* In6WO12 (R-3), +3% biaxial strain in the (0001) plane: DFT (PBEsol) hole mass (harmonic mean over directions) 4.889 m_e, mean in-plane stress, positive in tension 6.615 GPa
* trigonal Al2CS (P3m1, trigonal), -1.6% biaxial strain in the (11-20) plane: PBEsol+D3 (remark: doubtful) hole mass (harmonic mean over directions) 0.531 m_e
* AsSbSTe2, sheet, +3% biaxial strain in its plane: AM05 hole mass (harmonic mean over directions) 0.516 m_e
* vacancy-ordered double perovskite Cs2TeCl6 (Fm-3m), -1.5% uniaxial strain along [110]: GLLB-SC (remark: doubtful) hole mass (harmonic mean over directions) 2.260 m_e
* trigonal InGa3Se3S (P3m1, trigonal): PBE+D4 hole mass (harmonic mean over directions) 0.206 m_e
* trigonal InGaN2 (P3m1, trigonal), +3.6% shear strain between [0001] and [1-100]: DFT (PBEsol) (remark: doubtful: the gap is so narrow that the bands may be inverted) hole mass (harmonic mean over directions) 0.136 m_e
* monoclinic Zn3Bi2S2Cl8 (C2/m, monoclinic): r2SCAN+rVV10 hole mass (harmonic mean over directions) 1.581 m_e
* monoclinic NaO3Cl (P2_1/m, monoclinic): DFT (PBEsol) (remark: doubtful) hole mass (harmonic mean over directions) 2.886 m_e